formula & space group & system & theory & result & experiment \\
\hline
ordered Bi$_2$Se$_{1.5}$Te$_{1.5}$ & C2, No. 5 & - & GGA-PBEsol & calculated density 7.885 g/cm³; mean nearest-neighbor separation 2.853 Å; unit-cell edge length a 11.07 Å; lattice parameter b 7.716 Å; c lattice constant 7.485 Å; β (conventional cell) 106.5 deg & - \\
PtCo2NiSi8 & R3m & - & GGA-PBE & calculated density 5.980 g/cm³; mean nearest-neighbor separation 2.312 Å; unit-cell edge length a 3.858 Å; c lattice constant 38.54 Å; mean Pt-site bond distance (CN = 8) 2.490 Å & - \\
AuNaTe & P4/nmm, No. 129 & - & GGA-PBE & calculated density 7.439 g/cm³; mean nearest-neighbor separation 3.023 Å; unit-cell edge length a 4.617 Å; c lattice constant 7.280 Å; mean Au-site bond distance (CN = 4) 2.926 Å & - \\
Ca2CoO2Cl2 & I4/mmm & - & GGA-PBEsol & calculated density 3.705 g/cm³; mean nearest-neighbor separation 2.274 Å; unit-cell edge length a 3.868 Å; c lattice constant 14.50 Å; mean Co-site bond distance (CN = 4) 1.934 Å & - \\
PtSn3S7Se & P3m1 & - & r2SCAN+rVV10 & calculated density 5.265 g/cm³; mean nearest-neighbor separation 2.538 Å; unit-cell edge length a 3.649 Å; c lattice constant 23.38 Å; mean Pt-site bond distance (CN = 6) 2.414 Å & - \\
Mg2Zn4S5Se & P3m1 & - & GGA-PBE & calculated density 3.503 g/cm³; mean nearest-neighbor separation 2.394 Å; unit-cell edge length a 3.936 Å; c lattice constant 19.41 Å; mean Zn-site bond distance (CN = 4) 2.393 Å & - \\
AsBeLi & P6$_3$/mmc, No. 194 & - & GGA-PBE & calculated density 3.207 g/cm³; mean nearest-neighbor separation 2.419 Å; unit-cell edge length a 3.777 Å; c lattice constant 7.619 Å; mean As-site bond distance (CN = 3) 2.180 Å & AsBeLi (ZrSiS type, P4/nmm): density 3.41 g/cm³ (single crystal) \\
BaTiO$_3$ (barium titanate) & Amm2, No. 38 & under 4 GPa & GGA-PBE & calculated density 5.942 g/cm³; mean nearest-neighbor separation 2.075 Å; shortest interatomic distance involving Ti 1.868 Å & BaTiO3 (perovskite, P4mm) at ambient pressure: density 6.02 g/cm³ \\
LaNbO$_4$ (lanthanum niobate) & P2$_1$/c, No. 14 & - & GGA-PBE & calculated density 5.683 g/cm³; mean nearest-neighbor separation 2.041 Å; unit-cell edge length a 5.911 Å; lattice parameter b 5.221 Å; c lattice constant 5.843 Å; β (conventional cell) 106.6 deg & LaNbO4 (monoclinic, C2/c): density 5.906 g/cm³ (powder, X-ray density, XRD unit cell) \\
ordered CdS$_{0.5}$Se$_{0.5}$ & R-3m, No. 166 & - & GGA-PBEsol & calculated density 6.613 g/cm³; mean nearest-neighbor separation 2.745 Å; unit-cell edge length a 3.903 Å; c lattice constant 19.17 Å; mean Cd-site bond distance (CN = 6) 2.763 Å & - \\
RhAl (rhodium aluminide) & P-6m2, No. 187 & - & GGA-PBE & calculated density 7.519 g/cm³; mean nearest-neighbor separation 2.554 Å; unit-cell edge length a 2.950 Å; c lattice constant 3.805 Å; mean Rh-site bond distance (CN = 12) 2.752 Å & RhAl (Pm-3m): density 8.1 g/cm³ (X-ray) \\
GeIn$_2$LaSi & I4mm, No. 107 & - & GGA-PBEsol & calculated density 6.659 g/cm³; mean nearest-neighbor separation 2.742 Å; unit-cell edge length a 4.332 Å; c lattice constant 12.47 Å; mean La-site bond distance (CN = 8) 3.282 Å & - \\
CGe$_5$Si$_5$Zr & Cm, No. 8 & - & GGA-PBEsol & calculated density 4.235 g/cm³; mean nearest-neighbor separation 2.249 Å; unit-cell edge length a 12.11 Å; lattice parameter b 3.901 Å; c lattice constant 11.20 Å; β (conventional cell) 115.9 deg & - \\
CdSSeSn & P4/mmm, No. 123 & - & rVV10 & calculated density 5.726 g/cm³; mean nearest-neighbor separation 2.872 Å; unit-cell edge length a 4.156 Å; c lattice constant 5.745 Å; mean Cd-site bond distance (CN = 3) 2.894 Å & - \\
Mg$_2$GeO$_4$ (magnesium orthogermanate) & P-3m1, No. 164 & - & GGA-PBEsol & calculated density 3.977 g/cm³; mean nearest-neighbor separation 1.855 Å; unit-cell edge length a 6.004 Å; c lattice constant 4.955 Å; mean Ge-site bond distance (CN = 4) 1.776 Å & Mg2GeO4 (olivine, Pnma): density 4.029 g/cm³ (single crystal, 298 K) \\
AlGa$_2$InO$_6$ & R3, No. 146 & R3 site ordering, fraction of unlike pairs = 46% & GGA-PBE & calculated density 5.944 g/cm³; mean nearest-neighbor separation 1.962 Å; unit-cell edge length a 5.149 Å; c lattice constant 27.54 Å & - \\
LuSmTe$_2$ & R-3m, No. 166 & - & GGA-PBEsol & calculated density 8.366 g/cm³; mean nearest-neighbor separation 3.031 Å; unit-cell edge length a 4.305 Å; c lattice constant 21.53 Å; mean Sm-site bond distance (CN = 6) 3.139 Å & - \\
As$_4$Mg$_3$Pt$_3$ & P-43m, No. 215 & - & GGA-PBEsol & calculated density 7.637 g/cm³; mean nearest-neighbor separation 2.542 Å; unit-cell edge length a 5.927 Å; mean Pt-site bond distance (CN = 4) 2.453 Å & - \\
ordered SnS$_{0.25}$Se$_{1.75}$ & Pm, No. 6 & - & PBE+D3(BJ) & calculated density 5.540 g/cm³; mean nearest-neighbor separation 2.583 Å; unit-cell edge length a 6.734 Å; lattice parameter b 4.214 Å; c lattice constant 11.19 Å; β (conventional cell) 90.39 deg & - \\
AuFeTe2 & P-6m2 & at 2 GPa & LDA & calculated density 8.302 g/cm³; mean nearest-neighbor separation 2.548 Å; average distance from the Fe site to the atoms in its nearest-neighbour shell 2.536 Å & - \\
AgF$_6$TiTl$_2$ & Fm-3m, No. 225 & +1.5% (001) biaxial strain & GGA-PBE & calculated density 5.963 g/cm³; mean nearest-neighbor separation 2.242 Å; minimum distance from F to its nearest neighbors 1.913 Å; longest F–neighbour distance in the first coordination sphere 1.916 Å; strain perpendicular to the (001) plane -1.277 % & - \\
PbHfCl6 & Pmma & - & rVV10 & calculated density 4.488 g/cm³; mean nearest-neighbor separation 2.682 Å; unit-cell edge length a 6.570 Å; lattice parameter b 10.72 Å; c lattice constant 6.284 Å; mean Hf-site bond distance (CN = 6) 2.542 Å & - \\
Al$_2$InN$_3$ & C2/m, No. 12 & - & GGA-PBEsol & calculated density 5.920 g/cm³; mean nearest-neighbor separation 2.076 Å; unit-cell edge length a 15.70 Å; lattice parameter b 3.009 Å; c lattice constant 5.306 Å; β (conventional cell) 109.3 deg & - \\
wurtzite cadmium sulfide & - & - & GGA-PBEsol & calculated density 4.855 g/cm³; mean nearest-neighbor separation 2.521 Å; unit-cell edge length a 4.124 Å; c lattice constant 6.710 Å; mean Cd-site bond distance (CN = 4) 2.522 Å & density 4.87 g/cm³, a = 4.136, c = 6.713 Å (hexagonal) \\
ordered PbSe$_{0.25}$Te$_{0.75}$ & R3m, No. 160 & - & GGA-PBEsol & calculated density 6.435 g/cm³; mean nearest-neighbor separation 2.980 Å; unit-cell edge length a 4.365 Å; c lattice constant 60.56 Å; mean Pb-site bond distance (CN = 4) 3.100 Å & - \\
Cd2SeTe & P3m1 & - & GGA-PBE & calculated density 5.436 g/cm³; mean nearest-neighbor separation 2.731 Å; unit-cell edge length a 4.530 Å; c lattice constant 7.413 Å; shortest interatomic distance involving Cd 2.684 Å & - \\
Ge3S2Te & I4/mmm & - & LDA & calculated density 5.401 g/cm³; mean nearest-neighbor separation 2.635 Å; unit-cell edge length a 3.913 Å; c lattice constant 16.45 Å; mean Ge-site bond distance (CN = 6) 2.760 Å & - \\
Ge$_9$Pb & Cm, No. 8 & - & GGA-PBE & calculated density 5.581 g/cm³; mean nearest-neighbor separation 2.521 Å; unit-cell edge length a 13.82 Å; lattice parameter b 4.157 Å; c lattice constant 10.22 Å; β (conventional cell) 119.3 deg & - \\
ScNbO$_4$ (scandium niobate) & Cmmm, No. 65 & - & r²SCAN & calculated density 4.689 g/cm³; mean nearest-neighbor separation 1.997 Å; unit-cell edge length a 6.665 Å; lattice parameter b 6.855 Å; c lattice constant 3.129 Å; mean Sc-site bond distance (CN = 6) 2.107 Å & - \\
Al$_3$GaIn$_2$N$_6$ & P31m, No. 157 & P31m site ordering, fraction of unlike pairs = 33% & GGA-PBE & calculated density 5.128 g/cm³; mean nearest-neighbor separation 1.953 Å; unit-cell edge length a 5.683 Å; c lattice constant 10.75 Å & - \\
Hf$_2$O$_9$Pb$_3$Zr & Pmm2, No. 25 & - & r²SCAN & calculated density 9.329 g/cm³; mean nearest-neighbor separation 2.135 Å; unit-cell edge length a 4.124 Å; lattice parameter b 12.38 Å; c lattice constant 4.233 Å; mean Hf-site bond distance (CN = 5) 2.059 Å & - \\
In (indium) & C2/m, No. 12 & - & GGA-PBE & calculated density 6.861 g/cm³; mean nearest-neighbor separation 3.199 Å; unit-cell edge length a 3.429 Å; lattice parameter b 5.672 Å; c lattice constant 3.199 Å; β (conventional cell) 116.7 deg & In (A6, I4/mmm): density 7.31 g/cm³ (298 K) \\